crystal & space group & case & theory & remark & result \\
\hline
wurtzite AlN & - & ($\mathrm{Ca_{Al}}$–$\mathrm{H_{i}}$) defect complex, charge +1, spin 1/2, about C1 symmetry, nucleus: Al with 4 N at 1.86 to 1.90 Å, 1.9 Å from the atom with the most spin & PBEsol on HSE06 geometries & - & ²⁷Al quadrupolar coupling constant 5.07 MHz; Voronoi spin population of the atom -0.001 electrons \\
sapphire (Al$_2$O$_3$) & - & ($\mathrm{Ge_{Al}}$–$\mathrm{La_{Al}}$) defect complex, charge 0, spin 1/2, about C1 symmetry, nucleus: Al with 6 O at 1.80 to 2.01 Å, 3.03 Å from the atom with the most spin & r2SCAN on HSE06 geometries & this charge is never the stable one & ²⁷Al quadrupolar coupling constant 5.56 MHz; Voronoi spin population of the atom -0.001 electrons \\
monoclinic ZrO$_2$ & - & ($\mathrm{Al_{Zr}}$–$\mathrm{Ge_{Zr}}$) defect complex, charge 0, spin 1/2, about C1 symmetry, nucleus: Al with 6 O at 1.88 to 2.01 Å, part of the defect, 1.93 Å from the atom with the most spin & HSE06 & a lower, rearranged state exists & ²⁷Al quadrupolar coupling constant 3.83 MHz; η$_Q$ 0.29; Voronoi spin population of the atom -0.007 electrons; net s-electron spin within the atom's projector augmented-wave sphere -0.002 electrons; N$_p$↑ − N$_p$↓ in the atom's PAW sphere -0.004 electrons; atomic d spin population ρ$_d$ (PAW sphere) -0.001 electrons \\
diamond (C) & - & ($\mathrm{Al_{C}}$–$\mathrm{Mg_{C}}$) defect complex, charge 0, spin 1/2, about Cs symmetry, nucleus: Al with 6 C at 1.88 to 2.26 Å and 1 Mg at 2.16 Å, part of the defect, 1.93 Å from the atom with the most spin & PBEsol on HSE06 geometries & - & ²⁷Al quadrupolar coupling constant -7.52 MHz; Voronoi spin population of the atom 0.040 electrons \\
ordered Hf$_{0.5}$Zr$_{0.5}$O$_2$ & Pc & ($\mathrm{Al_{Zr}}$–$\mathrm{Sc_{Hf}}$) defect complex, polar orthorhombic phase, Hf and Zr in alternate (001) planes, charge -1, spin 1/2, about C1 symmetry, nucleus: Al with 6 O at 1.92 to 2.00 Å, part of the defect, 1.94 Å from the atom with the most spin & HSE06 & this charge is never the stable one & ²⁷Al quadrupolar coupling constant 2.99 MHz; η$_Q$ 0.59; Voronoi spin population of the atom -0.008 electrons; net s-electron spin within the atom's projector augmented-wave sphere -0.003 electrons; N$_p$↑ − N$_p$↓ in the atom's PAW sphere -0.005 electrons; atomic d spin population ρ$_d$ (PAW sphere) -0.001 electrons \\
cubic Y2O3 & Ia-3 & Al on Y's site, charge +1, spin 1/2, on the Y site with 6 O at a mean 2.28 Å, about C1 symmetry, nucleus: Al with 4 O at 1.82 to 1.88 Å, part of the defect, 2.89 Å from the atom with the most spin & PBEsol on HSE06 geometries & - & ²⁷Al quadrupolar coupling constant 3.20 MHz; Voronoi spin population of the atom -0.004 electrons \\
cubic MgO & Fm-3m & ($\mathrm{Al_{Mg}}$–$\mathrm{V_{Mg}}$) defect complex, charge 0, spin 1/2, about Cs symmetry, nucleus: Al with 6 O at 1.91 to 2.06 Å, part of the defect, 3.58 Å from the atom with the most spin & DD-PBE0 on HSE06 geometries & HSE06, which gave the structure, may spread the hole too far; its structure isn't quite that of the measured centre & ²⁷Al quadrupolar coupling constant -2.13 MHz; Voronoi spin population of the atom 0.000 electrons \\